{"formula": "YCuTe2", "sg": "R-3m, No. 166", "xc": "r2SCAN+rVV10", "mean atomic volume [Å^3/atom]": 26.3}